With RPBE//rev-vdW-DF2, we obtain for the reaction SiH3CH3* → SiH2CH3* + H* on Si-terminated Mo3Si(110) precovered with 17.7 Si per nm² (1.35 nm² cell) (remark: the search may have missed a lower arrangement of the layer; the reactant is unbound in this method, so this means little) an activation barrier relative to the adsorbed reactant of 0.76 eV.
With rev-vdW-DF2, we obtain for Rh substituting for one Ti atom 1.3 Å beneath the Si-terminated (021) surface of C49-TiSi2 (a < c < b axis convention) (remark: this method missed its lab check on pure metals; the real surface would probably be partly covered by its own adatoms) an E_sub (Rh replacing Ti, solid Rh and Ti as references) of 1.03 eV and an energy of segregation from the corresponding site 4.5 Å deep to this site (negative if favorable) of -0.71 eV.
Calculations on thermal ALD of Ru on Ru(10-11) using RuCp2/O2/H2 cycles (doses: 10 Pa for 2 s then 100 Pa for 10 s then 100 Pa for 10 s, with 5 s purges) with a mean-field microkinetic model on r2SCAN+rVV10//rev-vdW-DF2 (worse than guessing on published processes) (remark: this model missed its lab check; the model has no sink for the precursor's carbon, so any that stays limits growth; the window has gaps) yield a lower limit of the ALD temperature window (scanned from 50 to 400 °C) of 200 °C.
With DFT (r2SCAN), we obtain for layered hexagonal (held flat) AlN with In on 4.17% of the cation sites and Y on 4.17% of the cation sites (stress-free, one quasi-random Al44In2Y2N48 cell) (remark: not checked against measurements) a ΔE vs. wurtzite (B4) of 248.8 meV per formula unit.
With LAK on r2SCAN geometries, we obtain for an O atom (bonded to 2 In and 2 Zn; 2.46 Å from the defect) at an O vacancy with one H 2.2 Å away (charge -1; as H on metal; the missing O was bonded to 1 Ga and 2 Zn; the metals nearest to the vacant site are In at 1.6 Å, In at 1.8 Å, Ga at 2.5 Å, Zn at 2.6 Å and Zn at 3.2 Å) in amorphous InGaZnO_x (In/Ga/Zn molar ratio 2/1/3) (remark: such values missed their lab check; a learned potential made the glass; the structure isn't a minimum in HSE06; metals trap two of the electrons, and in HSE06 such forms are almost never as stable as charge +1; includes a lasting rearrangement of the glass) a ¹⁷O quadrupolar coupling constant C_Q of 1.06 MHz.
With HSE06 on r2SCAN geometries, we obtain for an In atom (bonded to 4 O and 1 H; to 4 O without the defect; 2.01 Å from the defect) at interstitial H (charge -1; as H on metal; nearest metals Zn at 1.8 Å, In at 2.0 Å, In at 3.3 Å, In at 3.3 Å and In at 3.4 Å) in amorphous In-Zn oxide (In:Zn = 5:1) (remark: such values missed their lab check, which had only other elements; a learned potential made the glass; usually not the lowest form at this charge) a ¹¹⁵In nuclear quadrupole coupling constant (C_Q) of -221 MHz.
Calculations on NH3-mediated hydrolytic Ge–Ge scission of GeH(GeH3)(OH)-GeH3, a cluster model for germanium, in water (1 M etchant, 3 more waters treated explicitly, associative channel) with PBE0-D3(BJ)/SMD//B3LYP-D4 (remark: this method missed its lab check; ωB97M-V's barriers for Ge and SiGe are far above those from measured etch rates) yield a Gibbs free energy barrier at 25 °C (largest rise from the reactants or any preceding minimum) of 107.0 kJ mol⁻¹ and a log₁₀(k_TST/s⁻¹) per bond (25 °C, [etchant] = 1 M) of -6.0.
With rev-vdW-DF2, we obtain for the reaction Ni(cyclo[CCHCHCHCH])(NO)* → Ni(NO)* + cyclo[CCHCHCHCH]* on Ni/Si-terminated NiSi(010) (axes b < a < c) a length of the breaking Ni-C bond in the transition state of 3.20 Å, an imaginary frequency of the transition state (magnitude, rigid slab) of 35 1/cm, a net Bader charge of the adsorbate at the transition state of -2.94 e and a ZPE(TS) − ZPE(reactant state) of 0.01 eV.